Calculated properties

| Formula | Space group | Case | Functional | Remark | Result |
|---|---|---|---|---|---|
| InSH | P-6m2 | at the lattice parameters of ScSH | r2SCAN meta-GGA | - | nearest-neighbor distance averaged over all atoms 2.240 angstrom; ⟨dNN⟩ (In site, 3-fold coordination) 2.020 angstrom |
| CuSc3N2S2 | P-4m2 | at the lattice parameters of CuIn3N2S2 | r2SCAN meta-GGA | - | nearest-neighbor distance averaged over all atoms 2.231 angstrom; ⟨dNN⟩ (Sc site, 4-fold coordination) 2.267 angstrom |
| TaSn3S5Se3 | Pm | at the lattice parameters of VSn3S5Se3 | rVV10 | - | nearest-neighbor distance averaged over all atoms 2.577 angstrom; ⟨dNN⟩ (Ta site, 6-fold coordination) 2.568 angstrom |
| Li3UO4 | I4/mmm | +3% strain along the [100] axis, no transverse cell relaxation | DFT (PBEsol) | - | nearest-neighbor distance averaged over all atoms 2.061 angstrom; shortest center-to-vertex distance in the O coordination polyhedron 1.992 angstrom; d_max from O to its first coordination shell 2.289 angstrom |
| AgCuHfSe3 | Cmcm | at the lattice parameters of InCuHfSe3 | DFT (PBEsol) | - | nearest-neighbor distance averaged over all atoms 2.532 angstrom; ⟨dNN⟩ (Ag site, 12-fold coordination) 3.190 angstrom |
| RhSn2 | I4/mcm | at the lattice parameters of CoSn2 | r2SCAN meta-GGA | - | nearest-neighbor distance averaged over all atoms 2.727 angstrom; ⟨dNN⟩ (Rh site, 10-fold coordination) 2.728 angstrom |
| ZnHg3Te4 | R3m | on the lattice of CdHg3Te4 | r2SCAN meta-GGA | - | nearest-neighbor distance averaged over all atoms 2.815 angstrom; ⟨dNN⟩ (Zn site, 4-fold coordination) 2.767 angstrom |
| SrCrO4 | I41/amd | at the lattice parameters of CaCrO4 | r2SCAN meta-GGA | - | nearest-neighbor distance averaged over all atoms 1.765 angstrom; ⟨dNN⟩ (Sr site, 8-fold coordination) 2.456 angstrom |
| BeCuF4 | P21/c | - | HSE06 hybrid DFT | doubtful: two programs disagree under PBEsol | nearest-neighbor distance averaged over all atoms 1.713 angstrom |
| ScNi2B2 | C2/c | at the lattice parameters of YNi2B2 | r2SCAN meta-GGA | - | nearest-neighbor distance averaged over all atoms 2.042 angstrom; ⟨dNN⟩ (Sc site, 18-fold coordination) 2.976 angstrom |
| Hf4CN3 | P-3m1 | at the lattice parameters of Nb4CN3 | r2SCAN meta-GGA | - | nearest-neighbor distance averaged over all atoms 2.199 angstrom; ⟨dNN⟩ (Hf site, 6-fold coordination) 2.217 angstrom |
| CdBeZn2S4 | P3m1 | shear strain of +4.5% between the [1-100] and [0001] directions | r2SCAN meta-GGA | - | nearest-neighbor distance averaged over all atoms 2.271 angstrom; shortest center-to-vertex distance in the Zn coordination polyhedron 2.307 angstrom; d_max from Zn to its first coordination shell 2.337 angstrom |